crystal	space group	case	method	result
Sb2S3	P-1	magnesium replacing antimony (Mg_Sb), 2i position, fractional coordinates 0.39, 0.37, 0.83	r²SCAN+rVV10 with HSE06 band edges	(+/-) thermodynamic transition level above the valence band edge 0.83 eV; (+/-) thermodynamic transition level below the conduction band edge 1.61 eV
AgInP2O7	P21/c	(001) surface, ending in half a plane of O over half a plane of O, P, P, O, O, half a plane of O, half a plane of O, O, Ag, 2 In, Ag, O, 2 O, 2 O, O, O, P, P, P, P, O, O, 2 O, 2 O and O, from the bulk band edges	HSE06	ionisation energy 11.14 eV
Ga2AlSb3	I-4m2	interstitial Ga	r²SCAN+rVV10 with HSE06 band edges	unpaired-electron count n_unp at a net charge of +1 0.00; unpaired-electron count n_unp at a net charge of 0 1
wurtzite ZnO	P63mc	Ag on Zn's site next to N on O's site	r2SCAN	metastable (2+/+) thermodynamic transition level above the valence band edge -0.40 eV; metastable (+/0) thermodynamic transition level above the valence band edge 0.04 eV
Bi3SbSe3(001) surface	P2_1/m	outermost layer SbSe, subsurface 2 Bi, from the bulk band edges	HSE06	ionisation energy 4.92 eV
Pb0.738Ti0.262O2	P4_2/mnm	statistically disordered mixed crystal	r2SCAN	mixing enthalpy ΔH_mix 36.9 meV/atom; regular-solution interaction parameter 0.572 eV per shared site; ρ 8.36 g cm⁻³; (V − V_Vegard)/V_Vegard 0.0 %
MgCd3Te4	I-42m	tellurium-on-cadmium antisite (Te_Cd), crystallographic site 4d, (x, y, z) = (0, 0.5, 0.25)	r²SCAN+rVV10 with HSE06 band edges	unpaired-electron count n_unp at a net charge of +2 0.00; unpaired-electron count n_unp at a net charge of +1 1; unpaired-electron count n_unp at a net charge of 0 0.00; unpaired-electron count n_unp at a net charge of -1 1; unpaired-electron count n_unp at a net charge of -2 0.00
Gd3GaO6	Cmc21	(110) surface, ending in O over Gd, O and Ga	r2SCAN	local magnetic moment of the topmost Gd atoms 6.78 μ_B